* a-InGaZnO4 model prepared by cooling at 3 K/ps, Ga atom (with a share of the trapped electrons; neighbours O at 1.87, 1.87 and 1.92 Å; nearest metal In at 2.61 Å; 1.47 Å from the defect) at an O vacancy (charge 0; the missing O was bonded to 1 In, 1 Ga and 1 Zn; nearest metals Ga at 1.5 Å, Zn at 1.8 Å, In at 1.8 Å, In at 3.4 Å and Zn at 3.4 Å): HSE06 on r2SCAN geometries (remark: such values missed their lab check; a learned potential made the glass) nuclear quadrupole coupling constant C_Q of ⁷¹Ga -21.1 MHz, EFG asymmetry parameter η 0.18
* a-Ga2O3, Ga atom (bonded to 4 O at 1.84 to 1.87 Å), no defects, quench #1: r2SCAN with semicore states (remark: such values missed their lab check; a learned potential made the glass; the sign means little, as η is near 1) nuclear quadrupole coupling constant C_Q of ⁷¹Ga 14.4 MHz
* amorphous oxide of Ga and Zn in the atomic ratio 2:1, Ga atom (bonded to 4 O; 3.39 Å from the defect) at an O vacancy holding one H (charge -1; as H on metal; the missing O was bonded to 3 Ga; nearest metals Ga at 1.4 Å, Ga at 1.6 Å, Ga at 2.2 Å, Ga at 3.4 Å and Zn at 3.4 Å): r2SCAN (remark: such values missed their lab check; a learned potential made the glass; metals trap two of the electrons, and in HSE06 such forms are almost never as stable as charge +1) nuclear quadrupole coupling constant C_Q of ⁷¹Ga 19.2 MHz, EFG asymmetry parameter η 0.62
* amorphous In-Ga-Zn oxide (In:Ga:Zn = 1:3:2), Ga atom (bonded to 4 O; 3.26 Å from the defect) at an O vacancy (charge 0; the missing O was bonded to 3 Ga; nearest metals Ga at 1.4 Å, Ga at 1.6 Å, Ga at 3.3 Å, Zn at 3.3 Å and Zn at 3.3 Å): r2SCAN (remark: such values missed their lab check; a learned potential made the glass) nuclear quadrupole coupling constant C_Q of ⁷¹Ga -9.7 MHz, EFG asymmetry parameter η 0.81